At the r2SCAN+rVV10 level, the P21/c monoclinic phase of HfO2 with Pb dopants at 3.12% of cation sites and charge-neutralizing O vacancies at 1.56% of sites (no applied stress, one SQS realization with cell contents Hf31PbO63) shows a Z*(Pb), mean of 3.34 e, a Z*(Hf), mean of 5.15 e and a Z*(O), mean of -2.59 e.